Crystal & Space group & Case & Method & Calculated energy gap [eV] \\
\hline
Cu2CrSe4 & I-42m & two-dimensional crystal, 2-layer & HSE06 & 0.94 \\
Zr2NiZn3 & - & (10-10) thin film, thickness ≈ 9 Å, indices referred to the ordered cell, Li substituted for the outermost Zn & HSE06 & 0.00 \\
Zr2TaGe2 & P4/mbm & (100) surface, 6.9 Å film & WC & 0.00 \\
LaCu2F6 & C2/m & (110) surface, 7.4 Å film & HSE06 & 0.57 \\
YAsS4 & P-1 & two-dimensional crystal, 1-layer & HSE12 & 3.20 \\
FeRhS4 & P21/c & - & HSE06 & 0.00 \\
LaH2I & P-3m1 & two-dimensional crystal, 1-layer & r2SCAN+D3(BJ) & 2.60 \\
MgP4 & P21/c & - & r2SCANh & 1.26 \\